DFT results

amorphous (SiO2)0.667(K2O)0.2(Na2O)0.067(P2O5)0.067
functional: r2SCAN with HSE06's shift
remark: a learned potential made the glass
calculated Tauc gap: 6.04 eV
refractive index at 633 nm: 1.486

amorphous Hf0.9Lu0.1O1.02N0.62
functional: r2SCAN with HSE06's shift
remark: a learned potential made the glass
calculated Tauc gap: 3.57 eV
refractive index at 633 nm: 2.350

amorphous (SnO2)0.751(WO3)0.19(In2O3)0.058
functional: r2SCAN with HSE06's shift
remark: a learned potential made the glass
calculated Tauc gap: 3.15 eV
refractive index at 633 nm: 2.054

amorphous (Nb2O5)0.282(TeO2)0.718
functional: r2SCAN with HSE06's shift
remark: a learned potential made the glass
calculated Tauc gap: 3.58 eV
refractive index at 633 nm: 2.208

amorphous (La2O3)0.22(HfO2)0.427(ZrO2)0.354
functional: r2SCAN with HSE06's shift
remark: a learned potential made the glass
calculated Tauc gap: 5.42 eV
refractive index at 633 nm: 2.085

amorphous Ge16As5Se16S63 (at.%)
functional: r2SCAN with HSE06's shift
remark: a learned potential made the glass; this method failed a lab check: Tauc gap, between like materials
calculated Tauc gap: 2.21 eV

amorphous HfO2–SiO2 (95 mol% HfO2, 5 mol% SiO2)
functional: r2SCAN with HSE06's shift
remark: a learned potential made the glass
calculated Tauc gap: 5.53 eV
refractive index at 633 nm: 2.050

amorphous Ge38Sb9Te53
functional: r2SCAN with HSE06's shift
remark: a learned potential made the glass; this method failed a lab check: Tauc gap, between like materials
calculated Tauc gap: 0.406 eV